r²SCAN on r²SCAN+rVV10 geometries gives a C atom (bonded to H, O and 2 C) of intact adsorbed iPrOH on amine-functionalized monoclinic HfO2(001) bearing 3.8 bridging NH2 and 3.8 bridging OH groups per square nanometer (θ = 0.95 nm⁻²) (remark: the surface is metastable, as it has a lower form) a Bader effective charge of carbon in the ground state of 0.48 e, a Bader charge on C in the core-hole state, including the charge of the hole of -0.60 e and a gain in QTAIM electron population of the adsorbate due to the core hole (exaggerates the charge transfer) of 0.12.
r²SCAN on r²SCAN+rVV10 geometries predicts that a C atom (bonded to N and 3 C; one of 2 alike) of intact adsorbed SiH2(NHtBu)2 on bare monoclinic ZrO2(-111) (coverage 0.75 per nm²) has a Bader effective charge of carbon in the ground state of 0.40 e, a Bader charge on C in the core-hole state, including the charge of the hole of -0.70 e, a gain in QTAIM electron population of the adsorbate due to the core hole (exaggerates the charge transfer) of 0.15 and a range of initial-state C 1s core-level shifts among like atoms (max − min) of 0.10 eV.
r²SCAN on r²SCAN+rVV10 geometries gives a C atom (bonded to H, C and 2 Co) of intact adsorbed dicobalt hexacarbonyl tert-butylacetylene on clean Ge(100)-p(2×2) surface with asymmetric dimers (θ = 0.78 nm⁻²) (remark: partly dissociated, with a bond stretched by over 18%) a Bader effective charge of carbon in the ground state of -0.35 e.
r²SCAN on r²SCAN+rVV10 geometries gives a C atom (in C6H16N2Ti; bonded to 3 H and N; 2.2 Å above the adsorbate-free surface's top heavy atom) of the adsorbed product of the step O-H* + O-Ti(NEtMe)3* → (O)2Ti(NEtMe)2* + HNEtMe (earlier: Ti(NEtMe)4 binds at O-H and loses NEtMe as HNEtMe) on anatase TiO2(001) hydroxylated to 4.7 terminal OH groups/nm² (θ = 0.78 nm⁻²) (remark: the real surface's full reconstruction is left out; the product may have lower forms) a Bader effective charge of carbon in the ground state of 0.31 e, a Bader charge on C in the core-hole state, including the charge of the hole of -0.76 e and a gain in QTAIM electron population of the adsorbate due to the core hole (exaggerates the charge transfer) of 0.14.